DFT results

crystal, symmetry, functional, density of electronic states g(E) within roughly 0.2 eV on either side of the Fermi level [states/eV per atom]
ordered SnCdSe1.5Te0.5, Pm, MVS, 0.071
Ru3Ta, P6_3/mmc, DFT-r2SCAN, 1.179
AuRu2Sc3, Cmmm, r2SCAN-L, 0.306
InTi2C, P6_3/mmc, DFT-HSE06, 0.220